[r2SCAN] nickeline (nickel arsenide) (space group P6₃/mmc), (11-20) surface plane, film 3.6 angstroms in thickness: work function = 4.78 eV
[PBE+D3(BJ)] PbZrS2F2 (space group P4mm), sheet, 3 layers (remark: doubtful): work function = 6.73 eV